Simulation summary

A Mo atom (bonded to 6 C, and to Mo of the surface) of intact adsorbed Mo(CO)6 on clean (110) surface of molybdenum (surface coverage 0.89 nm⁻²) was studied in r2SCAN on r2SCAN+rVV10 geometries (remark: partly dissociated, with a bond stretched by over 18%), where its atoms-in-molecules (AIM) charge on Mo in the ground state equals 1.20 e, its Bader atomic charge q(Mo) in the core-hole final state, hole charge counted equals 0.84 e and its screening electrons gained by the adsorbate with the core hole (Bader count, which overstates charge transfer) equals 0.98.